DFT results

With HSE, we obtain for a Ba atom occupying a Rb lattice site (next to 3 Bi and 6 K) in Rb$_{2}$K$_{4}$SbBi [#187] (1 in 6) (remark: doubtful: it includes the strain energy of another functional's geometry) a substitution energy E$_{sub}$ of -0.50 eV.